Computed values

| Formula | Case | Method | Remark | net Bader charge of the palladium atom in the ground state [e] | q_Bader(Pd) with the core hole (hole charge included) [e] |
|---|---|---|---|---|---|
| bare Pd(111) slab | surface Pd atom (bonded to 9 Pd, and to C and Mo of the adsorbate; 0.1 Å above the adsorbate-free surface's top heavy atom) beside intact adsorbed Mo(CO)6, θ = 0.95 nm⁻² | r2SCAN on r2SCAN+rVV10 geometries | at best metastable, as a reacted form is lower | -0.01 | 0.18 |